Computed values

r2SCAN meta-GGA gives TaV2Ga (P4/mmm, #123) a Fermi-level density of states g(EF) in the presence of SOC of 0.52 per eV per atom.
r2SCAN meta-GGA predicts that Mo2Rh5Ir (Amm2) has a V/N of 14 Å³/atom.
r²SCAN shifted to the HSE06 gap gives Li3Rh3GeO8 (R-3m, #166) a static refractive index n(0) of 2.24, a high-frequency dielectric constant ε∞ of 5.00, a refractive index at a wavelength of 589 nm of 2.32, a long-wavelength refractive-index anisotropy of 0.286, an optical anisotropy Δn (589 nm) of 0.329 and an Abbe no. of 18.
r2SCAN meta-GGA predicts that AgCu3Ta4O12 (Im-3) has an energy above the convex hull of 93 meV per atom, a cohesive energy Ec of 6.25 eV per atom, a density ρ of 9.10 g/cc and an energy of formation including the spin-orbit interaction of -2.220 eV per atom.